Task: estimate the binary-encounter-Bethe (BEB) theory on G0W0 levels//ωB97X-D3(BJ) result for gaseous Ir(CO)4 (name: tetracarbonyliridium) (remark: not checked against measurements).
Answer: electron-impact TICS at 8 eV 0.112 Å², electron-impact TICS at 10 eV 0.459 Å², electron-impact TICS at 12 eV 1.35 Å², electron-impact TICS at 15 eV 2.68 Å², electron-impact TICS at 20 eV 5.78 Å² and electron-impact TICS at 30 eV 11.3 Å²

Task: estimate the binary-encounter-Bethe (BEB) theory on G0W0 levels//ωB97X-D3(BJ) result for gaseous Ag(CNMe) (name: (methyl isocyanide)silver) (remark: not checked against measurements).
Answer: electron-impact TICS at 8 eV 1.06 Å², electron-impact TICS at 10 eV 1.72 Å², electron-impact TICS at 12 eV 2.52 Å², electron-impact TICS at 15 eV 4.06 Å², electron-impact TICS at 20 eV 6.64 Å² and electron-impact TICS at 30 eV 10.2 Å²

Q: What does binary-encounter-Bethe (BEB) theory on Hartree-Fock orbitals with an ωB97M-V threshold give for gaseous IrCp(CO)(NCMe) (name: (acetonitrile)(carbonyl)(cyclopentadienyl)iridium) (remark: not checked against measurements)?
A: The electron-impact TICS at 8 eV is 0.130 Å², the electron-impact TICS at 10 eV is 0.660 Å², the electron-impact TICS at 12 eV is 1.76 Å², the electron-impact TICS at 15 eV is 3.81 Å², the electron-impact TICS at 20 eV is 8.42 Å² and the electron-impact TICS at 30 eV is 16.0 Å².

Q: What does binary-encounter-Bethe (BEB) theory on G0W0 levels//ωB97X-D3(BJ) give for gaseous ReH4 (name: rhenium tetrahydride) (remark: not checked against measurements)?
A: The electron-impact TICS at 8 eV is 0.0152 Å², the electron-impact TICS at 10 eV is 0.360 Å², the electron-impact TICS at 12 eV is 0.815 Å², the electron-impact TICS at 15 eV is 2.29 Å², the electron-impact TICS at 20 eV is 4.54 Å² and the electron-impact TICS at 30 eV is 7.05 Å².

Task: estimate the binary-encounter-Bethe (BEB) theory on G0W0 levels//ωB97X-D3(BJ) result for gaseous Mo(PhEt)(CO)3 (name: tricarbonyl(ethylbenzene)molybdenum) (remark: not checked against measurements).
Answer: electron-impact TICS at 8 eV 0.498 Å², electron-impact TICS at 10 eV 1.86 Å², electron-impact TICS at 12 eV 3.33 Å², electron-impact TICS at 15 eV 6.34 Å², electron-impact TICS at 20 eV 13.6 Å² and electron-impact TICS at 30 eV 24.3 Å²

Task: estimate the binary-encounter-Bethe (BEB) theory on G0W0 levels//ωB97X-D3(BJ) result for gaseous MgH(NEt2) (name: (diethylamido)hydridomagnesium) (remark: not checked against measurements).
Answer: electron-impact TICS at 8 eV 0.0754 Å², electron-impact TICS at 10 eV 0.532 Å², electron-impact TICS at 12 eV 1.39 Å², electron-impact TICS at 15 eV 3.47 Å², electron-impact TICS at 20 eV 7.56 Å² and electron-impact TICS at 30 eV 13.2 Å²

Q: What does binary-encounter-Bethe (BEB) theory on G0W0 levels//ωB97X-D3(BJ) give for gaseous Ca(allyl) (name: (allyl)calcium) (remark: not checked against measurements)?
A: The electron-impact TICS at 8 eV is 1.75 Å², the electron-impact TICS at 10 eV is 3.26 Å², the electron-impact TICS at 12 eV is 4.45 Å², the electron-impact TICS at 15 eV is 6.22 Å², the electron-impact TICS at 20 eV is 8.79 Å² and the electron-impact TICS at 30 eV is 11.8 Å².

Q: What does binary-encounter-Bethe (BEB) theory on Hartree-Fock orbitals with an ωB97M-V threshold give for gaseous Ru(CO) (name: carbonylruthenium) (remark: not checked against measurements)?
A: The electron-impact TICS at 8 eV is 0.0229 Å².

Task: estimate the binary-encounter-Bethe (BEB) theory on G0W0 levels//ωB97X-D3(BJ) result for gaseous Zr(NMe2)(OH) (name: (dimethylamido)(hydroxo)zirconium) (remark: not checked against measurements; a ground state's spin is unsure; spin-contaminated).
Answer: electron-impact TICS at 8 eV 1.24 Å², electron-impact TICS at 10 eV 2.44 Å², electron-impact TICS at 12 eV 3.59 Å², electron-impact TICS at 15 eV 5.56 Å², electron-impact TICS at 20 eV 8.96 Å² and electron-impact TICS at 30 eV 13.4 Å²

Task: estimate the binary-encounter-Bethe (BEB) theory on G0W0 levels//ωB97X-D3(BJ) result for gaseous Rh(EtCp)2 (name: bis(ethylcyclopentadienyl)rhodium) (remark: not checked against measurements).
Answer: electron-impact TICS at 8 eV 0.737 Å², electron-impact TICS at 10 eV 2.63 Å², electron-impact TICS at 12 eV 4.87 Å², electron-impact TICS at 15 eV 10.0 Å², electron-impact TICS at 20 eV 19.5 Å² and electron-impact TICS at 30 eV 32.8 Å²

Q: What does binary-encounter-Bethe (BEB) theory on G0W0 levels//ωB97X-D3(BJ) give for gaseous Ru(acac)(cod) (name: (acetylacetonato)(1,5-cyclooctadiene)ruthenium) (remark: not checked against measurements)?
A: The electron-impact TICS at 8 eV is 0.165 Å², the electron-impact TICS at 10 eV is 1.66 Å², the electron-impact TICS at 12 eV is 3.96 Å², the electron-impact TICS at 15 eV is 8.97 Å², the electron-impact TICS at 20 eV is 18.8 Å² and the electron-impact TICS at 30 eV is 32.7 Å².

Task: estimate the binary-encounter-Bethe (BEB) theory on Hartree-Fock orbitals with an ωB97M-V threshold result for gaseous V(NMe2)4 (name: tetrakis(dimethylamido)vanadium) (remark: not checked against measurements).
Answer: electron-impact TICS at 8 eV 0.0881 Å², electron-impact TICS at 10 eV 0.681 Å² and electron-impact TICS at 12 eV 1.87 Å²

Task: estimate the binary-encounter-Bethe (BEB) theory on G0W0 levels//ωB97X-D3(BJ) result for gaseous Rh(iPr-amd)(CO) (name: carbonyl(N,N'-diisopropylacetamidinato)rhodium) (remark: not checked against measurements).
Answer: electron-impact TICS at 8 eV 0.340 Å², electron-impact TICS at 10 eV 1.61 Å², electron-impact TICS at 12 eV 3.24 Å², electron-impact TICS at 15 eV 6.97 Å², electron-impact TICS at 20 eV 15.1 Å² and electron-impact TICS at 30 eV 26.7 Å²

Task: estimate the binary-encounter-Bethe (BEB) theory on G0W0 levels//ωB97X-D3(BJ) result for gaseous HfHF (name: fluorohydridohafnium) (remark: not checked against measurements; spin-contaminated).
Answer: electron-impact TICS at 8 eV 0.254 Å², electron-impact TICS at 10 eV 0.990 Å², electron-impact TICS at 12 eV 1.69 Å², electron-impact TICS at 15 eV 2.77 Å², electron-impact TICS at 20 eV 4.34 Å² and electron-impact TICS at 30 eV 6.04 Å²

Q: What does binary-encounter-Bethe (BEB) theory on G0W0 levels//ωB97X-D3(BJ) give for gaseous Bi(NH2)2 (name: diamidobismuth) (remark: not checked against measurements)?
A: The electron-impact TICS at 8 eV is 0.221 Å², the electron-impact TICS at 10 eV is 0.780 Å², the electron-impact TICS at 12 eV is 1.69 Å², the electron-impact TICS at 15 eV is 3.29 Å², the electron-impact TICS at 20 eV is 5.69 Å² and the electron-impact TICS at 30 eV is 8.78 Å².

Q: What does binary-encounter-Bethe (BEB) theory on G0W0 levels//ωB97X-D3(BJ) give for gaseous Ga(NMe2)3 (name: tris(dimethylamido)gallium) (remark: not checked against measurements)?
A: The electron-impact TICS at 8 eV is 0.0196 Å², the electron-impact TICS at 10 eV is 0.936 Å², the electron-impact TICS at 12 eV is 2.06 Å², the electron-impact TICS at 15 eV is 4.65 Å², the electron-impact TICS at 20 eV is 11.0 Å² and the electron-impact TICS at 30 eV is 20.1 Å².

Task: estimate the binary-encounter-Bethe (BEB) theory on G0W0 levels//ωB97X-D3(BJ) result for gaseous MoMe2 (name: dimethylmolybdenum) (remark: not checked against measurements).
Answer: electron-impact TICS at 8 eV 0.0507 Å², electron-impact TICS at 10 eV 0.828 Å², electron-impact TICS at 12 eV 2.05 Å², electron-impact TICS at 15 eV 4.04 Å², electron-impact TICS at 20 eV 7.25 Å² and electron-impact TICS at 30 eV 11.2 Å²

Q: What does binary-encounter-Bethe (BEB) theory on G0W0 levels//ωB97X-D3(BJ) give for gaseous RhCp2 (name: bis(cyclopentadienyl)rhodium) (remark: not checked against measurements)?
A: The electron-impact TICS at 8 eV is 0.617 Å², the electron-impact TICS at 10 eV is 2.19 Å², the electron-impact TICS at 12 eV is 4.31 Å², the electron-impact TICS at 15 eV is 8.19 Å², the electron-impact TICS at 20 eV is 14.9 Å² and the electron-impact TICS at 30 eV is 24.4 Å².

Task: estimate the binary-encounter-Bethe (BEB) theory on G0W0 levels//ωB97X-D3(BJ) result for gaseous SiHMe(OEt) (name: ethoxohydrido(methyl)silicon) (remark: not checked against measurements).
Answer: electron-impact TICS at 8 eV 0.0266 Å², electron-impact TICS at 10 eV 0.323 Å², electron-impact TICS at 12 eV 0.714 Å², electron-impact TICS at 15 eV 2.06 Å², electron-impact TICS at 20 eV 5.34 Å² and electron-impact TICS at 30 eV 10.1 Å²

Task: estimate the binary-encounter-Bethe (BEB) theory on G0W0 levels//ωB97X-D3(BJ) result for gaseous IrCp(NMe3) (name: (cyclopentadienyl)(trimethylamine)iridium) (remark: not checked against measurements).
Answer: electron-impact TICS at 8 eV 1.79 Å², electron-impact TICS at 10 eV 4.12 Å², electron-impact TICS at 12 eV 6.48 Å², electron-impact TICS at 15 eV 10.5 Å², electron-impact TICS at 20 eV 17.6 Å² and electron-impact TICS at 30 eV 27.3 Å²

Task: estimate the binary-encounter-Bethe (BEB) theory on G0W0 levels//ωB97X-D3(BJ) result for gaseous SnH(NMe2)2 (name: bis(dimethylamido)hydridotin) (remark: not checked against measurements).
Answer: electron-impact TICS at 8 eV 0.142 Å², electron-impact TICS at 10 eV 0.971 Å², electron-impact TICS at 12 eV 2.10 Å², electron-impact TICS at 15 eV 4.42 Å², electron-impact TICS at 20 eV 9.48 Å² and electron-impact TICS at 30 eV 16.5 Å²

Task: estimate the binary-encounter-Bethe (BEB) theory on G0W0 levels//ωB97X-D3(BJ) result for gaseous Ni(CO) (name: carbonylnickel) (remark: not checked against measurements).
Answer: electron-impact TICS at 8 eV 0.0960 Å², electron-impact TICS at 10 eV 0.669 Å², electron-impact TICS at 12 eV 1.23 Å², electron-impact TICS at 15 eV 1.94 Å², electron-impact TICS at 20 eV 3.35 Å² and electron-impact TICS at 30 eV 5.42 Å²

Q: What does binary-encounter-Bethe (BEB) theory on Hartree-Fock orbitals with an ωB97M-V threshold give for gaseous WO(NMe2) (name: (dimethylamido)oxotungsten) (remark: not checked against measurements)?
A: The electron-impact TICS at 8 eV is 0.0209 Å², the electron-impact TICS at 10 eV is 0.327 Å², the electron-impact TICS at 12 eV is 0.895 Å² and the electron-impact TICS at 15 eV is 2.11 Å².

Q: What does binary-encounter-Bethe (BEB) theory on Hartree-Fock orbitals with an ωB97M-V threshold give for gaseous Rh(Me-amd) (name: (N,N'-dimethylacetamidinato)rhodium) (remark: not checked against measurements; a ground state's spin is unsure)?
A: The electron-impact TICS at 8 eV is 0.411 Å², the electron-impact TICS at 10 eV is 1.34 Å², the electron-impact TICS at 12 eV is 2.56 Å² and the electron-impact TICS at 15 eV is 4.71 Å².

Task: estimate the binary-encounter-Bethe (BEB) theory on G0W0 levels//ωB97X-D3(BJ) result for gaseous RuCpMe(CO) (name: carbonyl(cyclopentadienyl)(methyl)ruthenium) (remark: not checked against measurements).
Answer: electron-impact TICS at 8 eV 0.0559 Å², electron-impact TICS at 10 eV 1.05 Å², electron-impact TICS at 12 eV 2.57 Å², electron-impact TICS at 15 eV 5.21 Å², electron-impact TICS at 20 eV 10.5 Å² and electron-impact TICS at 30 eV 18.1 Å²

Task: estimate the binary-encounter-Bethe (BEB) theory on G0W0 levels//ωB97X-D3(BJ) result for gaseous AlH(OH2) (name: aquahydridoaluminium) (remark: not checked against measurements; a structure keeps a stray imaginary mode).
Answer: electron-impact TICS at 8 eV 0.481 Å², electron-impact TICS at 10 eV 1.55 Å², electron-impact TICS at 12 eV 2.46 Å², electron-impact TICS at 15 eV 3.76 Å², electron-impact TICS at 20 eV 5.32 Å² and electron-impact TICS at 30 eV 6.96 Å²